{"formula": "gallium nitride", "case": "+2.4% biaxial strain in the (11-20) plane", "xc": "PBEsol", "strain energy Es [meV/atom]": 15.49, "average in-plane stress (tensile positive) [GPa]": 8.913}
{"formula": "Nb2CN", "sg": "No. 166", "case": "+1.2% biaxial strain in the (0001) plane", "xc": "SevenNet-l3i5 (machine-learned potential)", "strain energy Es [meV/atom]": 3.547, "average in-plane stress (tensile positive) [GPa]": 4.178}
{"formula": "ZnGeN2", "sg": "P3m1", "case": "+1.5% biaxial strain in the (0001) plane", "xc": "PBEsol", "strain energy Es [meV/atom]": 5.383, "average in-plane stress (tensile positive) [GPa]": 5.019}
{"formula": "brookite titanium dioxide", "case": "-0.5% uniaxial strain along [010]", "xc": "Buckingham (force field)", "strain energy Es [meV/atom]": 0.106, "uniaxial stress (tension positive) [GPa]": -0.522}